Computed values

r2SCAN meta-GGA predicts that monoclinic ordered Cd0.5Zn0.5As2 (P2_1/c, #14) has a K_0 of 54 GPa.
r2SCAN+rVV10 predicts that triclinic Li2W4O8I3Br7 (P-1, #2) has a K_0 of 22 GPa.
GGA-PBEsol predicts that tetragonal LiDy2Si2 (P4/mbm, #127) has a K_0 of 74 GPa.
r2SCAN meta-GGA gives monoclinic Cs2AgIn3Te6 (C2/c, #15) a K_0 of 20 GPa.
r2SCAN+rVV10 gives rhombohedral silicon monotelluride (R3m, #160) a K_0 of 42 GPa.
r2SCAN meta-GGA gives orthorhombic KV4O10F (Cmc2_1, #36) a K_0 of 43 GPa.
r2SCAN+U predicts that monoclinic Tl2NiGeO6 (P2_1/c, #14) has a K_0 of 179 GPa.
r2SCAN meta-GGA predicts that Y2Co3Al9 (C2/c) has a K_0 of 120 GPa.
GGA-PBEsol predicts that tetragonal Y5Co2Bi (I4/mcm, #140) has a K_0 of 61 GPa.
r2SCAN meta-GGA predicts that cubic MgAl7 (Fm-3m, #225) has a K_0 of 84 GPa.
r2SCAN meta-GGA gives orthorhombic ScSbO4 (Pnc2, #30) a K_0 of 185 GPa.
r2SCAN+rVV10 gives orthorhombic Sr2CdSb2 (Cmc2_1, #36) a K_0 of 35 GPa.
r2SCAN meta-GGA predicts that trigonal Tb8P2S7 (P-31m, #162) has a K_0 of 83 GPa.
r2SCAN+rVV10 gives rhombohedral TlCu3In6GeSe13 (R3, #146) a K_0 of 35 GPa.
r2SCAN meta-GGA predicts that trigonal YScPo2 (P-3m1, #164) has a K_0 of 54 GPa.
r2SCAN+rVV10 gives Y15Bi4Mg5AsSe15 (R-3m) a K_0 of 70 GPa.
r2SCAN+U gives Cu5MgO8 (I-4m2) a K_0 of 175 GPa.
r2SCAN meta-GGA gives cubic Pb4NiS4 (P-43m, #215) a K_0 of 43 GPa.
r2SCAN+rVV10 gives monoclinic Mo3Te2Se4 (C2/c, #15) a K_0 of 44 GPa.
r2SCAN+rVV10 predicts that tetragonal Pd4Cu3H3 (I4mm, #107) has a K_0 of 180 GPa.
r2SCAN+U gives monoclinic K2Ni3TeO8 (P2_1/c, #14) a K_0 of 75 GPa.
r2SCAN+rVV10 gives tetragonal Li2BaSiSe4 (I-42m, #121) a K_0 of 39 GPa.
r2SCAN meta-GGA gives rhombohedral Zn3GaAl4 (R3m, #160) a K_0 of 87 GPa.
r2SCAN meta-GGA predicts that monoclinic Sc5Hf2N7 (C2/m, #12) has a K_0 of 233 GPa.